r2SCAN+rVV10 gives potassium tungsten telluride (KW3Te3) [P63/m] a bulk modulus K of 37 GPa.
r2SCAN+rVV10 gives barium mercury selenide (BaHgSe2) [Pmc21] a bulk modulus K of 37 GPa.